Calculated properties

We ran r2SCAN meta-GGA on Hf₃GeC₂ (P6₃/mmc) and found that its r2SCAN resistivity of a square wire of width 8 nm at 300 K is 32.6 μΩ·cm.
When Hf₃ZrN (Pm) is calculated with r2SCAN meta-GGA, the r2SCAN resistivity of a square wire of width 8 nm at 300 K is 48.7 μΩ·cm.
We ran r2SCAN meta-GGA on Hf₂Pd₃Cu (P4mm) and found that its r2SCAN resistivity of a square wire of width 8 nm at 300 K is 22.8 μΩ·cm.
When Hf₄ZrN₅ (I4/m) is calculated with r2SCAN meta-GGA, the r2SCAN resistivity of a square wire of width 8 nm at 300 K is 21.9 μΩ·cm.